With transition-state theory on ωB97M-V//r2SCAN+rVV10, we obtain for the reaction O-H* + Ru(dmbd)(CO)3 → O-Ru(CO)3(dmbd·H)* (Ru(dmbd)(CO)3 = tricarbonyl(2,3-dimethylbutadiene)ruthenium) on amorphous HfO2 with 6.7 OH per nm² (1.19 nm² cell, gas at 10 Pa) (remark: r2SCAN+rVV10 missed its lab check on sticking probabilities; a lower path may exist; one patch of a glass that a learned potential made; the product can fall back, so it assumes a further step that takes 1 s; with estimated vibrations) a log10 of the net turnover frequency in s⁻¹ at 150 °C, neglecting competing reactions of -14.3, a log10 of the net turnover frequency in s⁻¹ at 250 °C, neglecting competing reactions of -14.3, a log10 of the net turnover frequency in s⁻¹ at 350 °C, neglecting competing reactions of -14.3 and a log10 of the net turnover frequency in s⁻¹ at 450 °C, neglecting competing reactions of -14.3.

With harmonic transition-state theory on optB88-vdW//rev-vdW-DF2, we obtain for δ-Ni2Si(100) (axes b < a < c), Ni-terminated: cyclo[C(CHCH3)CHCHCHCH]* → cyclo[C(CHCH2)CHCHCHCH]* + H* (remark: the same calculation in rev-vdW-DF2 missed its lab check on barriers) a log10(k_1/s⁻¹), forward step, T = 200 °C of 5.4, a log10(k_1/s⁻¹), forward step, T = 300 °C of 6.7, a log10(k_1/s⁻¹), forward step, T = 400 °C of 7.6, a log10 of the reverse rate coefficient in s⁻¹ per surface site at 300 °C, for unit coverages of the reacting species of 7.5 and a common logarithm of the reaction probability per molecule striking the surface from the gas at 300 °C of 0.0.